DFT results

Heusler Ni2MnGe [Fm-3m, #225] was studied in DFT-r2SCAN, where its imaginary dielectric function ε_2 (interband only) at 3 eV equals 10 and its imaginary dielectric function ε_2 (interband only) at 5 eV equals 8.0.
K2Os3O5Cl7 [C2/c, #15] was studied in DFT-r2SCAN, where its electron occupation of the 3p subshell per potassium atom equals 6.0, its potassium 3p band centre (filled states only, Fermi level at zero) equals -12.77 eV, its electron occupation of the 5d subshell per osmium atom equals 5.6, its osmium 5d band centre (filled states only, Fermi level at zero) equals -4.43 eV, its electron occupation of the 2p subshell per oxygen atom equals 4.7 and its oxygen 2p band centre (filled states only, Fermi level at zero) equals -5.46 eV.
Within DFT-HSE06, LuAcSe2 [R-3m, #166] is found to have a calculated energy band gap of 0.0 eV.
Within DFT-r2SCAN, Nd4MnOSe6 [P63mc, #186] is found to have an E(VB) − E(VB−1) in the spin channel of the valence-band maximum of 0.00 eV.